Computed values

formula  case  method  bond distance R(O–Mo) [Å]  H···acceptor distance of the hydrogen bond accepted from N [Å]  vertical distance above the highest heavy atom of the adsorbate-free surface [Å]
AlN(10-10) with one NH2 on each surface Al atom and one H on each surface N atom  O atom (bonded to Mo; accepting an H bond from N; one of 2 alike) of intact adsorbed MoO2Cl2, coverage 1.08 per nm²  r2SCAN+rVV10  1.72  2.09  0.8